Within HSE06, trigonal RaInO6I (P312, #149) is found to have a theoretical minimum direct band gap of 3.968 eV. Within LDA, cubic Na2Rh (Fm-3m, #225) (under 4 GPa) is found to have an electronic density of states near the Fermi level (within about 0.2 eV) of 1.218 states/eV per atom, a Fermi velocity averaged over the Fermi surface of 1.853 10⁵ m/s and a maximum atom-resolved spin moment of 0.000 μ_B. trigonal Al6P2As3Sb (P3m1, #156) was studied in r²SCAN+D3(BJ), where its hole conductivity effective mass (directional harmonic mean) equals 0.297 m0. Within HSE06, hexagonal TaMoRh6 (P-6m2, #187) is found to have a theoretical band-gap energy of 0.00 eV.